DFT results

Crystal	Symmetry	System	Functional	Result
Ga4TeSe3	P3m1	-	PET-OMat-S+D3(BJ) (machine-learned potential)	B0 30 GPa
SiGe	P3m1, #156	under 4 GPa	rev-vdW-DF2	theoretical minimum vertical band gap 0.611 eV